r2SCAN+rVV10+SOC gives a neutral Ge antisite on the Zn site (Ge_{Zn}) (5-fold site) in tetragonal Ge4SnSr2Zn3 (P-4m2, No. 115) (periodic cell with 30 atoms) a DOS near EF (about ±0.4 eV) of 0.234 states/eV per atom.
MS-PBEl predicts that a neutral Hf interstitial in Hf2CSn (R-3m) (28-atom cell) has a DOS near EF (about ±0.4 eV) of 0.446 states/eV per atom.
N12-SX gives an orthorhombic Cu2MgS2Se2Si(110) slab (Fmm2, No. 42) (11.0 Å slab) an EA of 3.90 eV.
r2SCAN predicts that Zn substituting for Fe (Zn_{Fe}) in tetragonal FeNiPt2 (P4mm, No. 99) (1 of 8 replaced) has a substitutional energy of -0.28 eV.
r2SCAN gives H substituting for O (H_{O}) (1-fold site) in alpha-O5V2 (1 of 20 replaced) (remark: doubtful: the cell isn't fully relaxed) a substitutional energy of 3.15 eV.
MACE-MPA-0 (machine-learned potential) predicts that orthorhombic BiLaO2Te (Fmm2, No. 42) has a volume of 21.6 Å³ per atom.
r2SCAN gives tetragonal Ca2Pb2STe3 (I4/mmm, No. 139) a bulk elastic modulus of 44 GPa.
MS0 gives a tetragonal Hf2Ir3Mg(101) slab (P4/mmm, No. 123) (12.0 Å slab) a workfunction of 3.66 eV.
r2SCAN+D3(BJ) predicts that Cr substituting for Mo (Cr_{Mo}) (site 1 of 2) in trigonal Mo2S8TiW (P3m1, No. 156) (1 of 6 replaced) has a DOS near EF (about ±0.4 eV) of 0.143 states/eV per atom.
r2SCAN predicts that a neutral P vacancy (site 5 of 5) in In6AlP5Sb2 (R3m) (42-atom cell) (remark: doubtful) has a M_tot per cell of 0.375 μ_B and a largest atomic spin magnetic moment of 0.026 μ_B.
r2SCAN predicts that a tetragonal Al2Ga3N2P3(100) slab (I-4m2, No. 119) (3.6 Å slab) has an average distance from each atom to its closest neighbor of 2.021 angstrom, a separation of the film's two opposite outermost atomic planes of 7.518 angstrom and a shortest interatomic distance of 1.799 angstrom.
rev-vdW-DF2 gives monoclinic SSe4Sn2TeZr (Cm, No. 8) a DOS near EF (about ±0.4 eV) of 0.233 states/eV per atom and a ZrSn2S2Se4–ZrSn2Te2Se4 mixing energy (Cm endmembers as reference) of 14.24 meV atom⁻¹.
r2SCAN+SOC gives a tetragonal Mo4NbW2(100) slab (I4mm, No. 107) (7.9 Å slab) a workfunction of 3.97 eV.
SevenNet-l3i5 (machine-learned potential) gives Pt substituting for Ru (Pt_{Ru}) (4-fold site) in hexagonal As4MgRu6 (P-6m2, No. 187) (1 of 18 replaced) a substitutional energy of -0.75 eV.
TM gives a slab model of the (100) surface of BIr (about 8 Å thick, with platinum in place of the outermost iridium) a workfunction of 5.09 eV.
HISS gives a neutral vacancy on the Ir sublattice (V_{Ir}) in trigonal B4HfIr3 (P-3, No. 147) (periodic cell with 48 atoms) a DOS near EF (about ±0.4 eV) of 0.155 states/eV per atom.
HSE06 gives a tetragonal AsF5ORb2(100) slab (I4mm, No. 107) (8.9 Å slab) a calculated minimum direct band gap of 5.379 eV.
r2SCAN gives neutral N in an interstitial position (N_{i}) in tetragonal GeLa2Pt4Si3 (P-4m2, No. 115) (periodic cell with 30 atoms) a maximum host-atom displacement of 0.645 angstrom.
TASK predicts that rhombohedral As3Ir4S4Sb (R3, No. 146) has an electron band mass of 0.75 m₀.
r2SCAN0 gives monoclinic Cd2Mg3S8Zn3 (Pm, No. 6) a calculated widest DOS gap near the Fermi level EF of 3.986 eV and a calculated E_LUMO − E_HOMO of 3.986 eV.
r2SCAN+D3(BJ) predicts that a monoclinic CaSc2Zn9(100) slab (C2/m, No. 12) (12.8 Å slab) has a DOS near EF (about ±0.2 eV) of 0.541 states/eV per atom.
HSE06 predicts that Al substituting for Si (Al_{Si}) in orthorhombic Ir2Si (Pnma, No. 62) (1 of 8 replaced) has a substitutional energy of -0.27 eV.
LDA predicts that a monoclinic GeO8SrV2(100) slab (C2/m, No. 12) (12.6 Å slab) (remark: doubtful: it includes the strain energy of another functional's geometry) has a surface energy σ of 1.93 J/m^2.
rMS-RPBEl predicts that Ba substituting for Rb (Ba_{Rb}) in monoclinic AuCsPRb (P2_1/m, No. 11) (1 of 8 replaced) (remark: doubtful: it includes the strain energy of another functional's geometry) has a substitutional energy of 0.13 eV.